First-principles data

Ge11Si (P1), neutral Ge vacancy defect (site 2 of 6), simulation box of 36 atoms; LDA; calculated gap between filled and empty levels: 0.000 eV
KTe (P-62m), Rb dopant on a K site (site 1 of 2), 1-in-18 replacement; GGA-PBEsol; calculated gap between filled and empty levels: 0.061 eV
In3Ga4Sb7 (I-4m2), neutral Sb vacancy defect (site 3 of 4), simulation box of 28 atoms; OFR2; calculated gap between filled and empty levels: 0.000 eV
Ti2HgBr4 (C2/m), neutral Ti vacancy defect, simulation box of 28 atoms; GGA-PBEsol (remark: doubtful); calculated gap between filled and empty levels: 0.260 eV